Calculated properties

compound	symmetry	method	bulk modulus B [GPa]
ScTiNi2	P4/mmm	DFT-PBEsol	137
orthorhombic Rh6Zn5B	Immm	PET-OMat-S (machine-learned potential)	176
tetragonal TiNbMoAl	P4mm	PET-OMat-S (machine-learned potential)	148
orthorhombic RuBi2	Pnnm	DFT-r2SCAN	103
orthorhombic In2Ga3As4Sb	Imm2	PET-OMat-S+D3(BJ) (machine-learned potential)	58
Hg4S2SeTe	Amm2	PET-OMat-S (machine-learned potential)	42
hexagonal Pd2Ge	P-62m	DFT-r2SCAN	167
orthorhombic ZrPd2Cu	Pmmn	MACE-MPA-0 (machine-learned potential)	153